Simulation summary

Hf3Mo2Zn (Cmmm) was studied in DFT-r2SCAN, where its NN Hf–Mo separation equals 2.80 Å and its NN Hf–Zn separation equals 2.89 Å.
monoclinic SrMg3Al (P21/m) was studied in DFT-r2SCAN, where its NN Mg–Al separation equals 2.83 Å and its NN Sr–Al separation equals 3.36 Å.
tetragonal Ba2Zn3Al4Ge (P-4m2) was studied in DFT-r2SCAN, where its NN Al–Ge separation equals 2.65 Å, its NN Zn–Al separation equals 2.65 Å and its NN Ba–Al separation equals 3.43 Å.
Within DFT-r2SCAN, orthorhombic Y2Pd4Ga3 (Cmce) is found to have a NN Pd–Ga separation of 2.53 Å and a NN Y–Pd separation of 2.99 Å.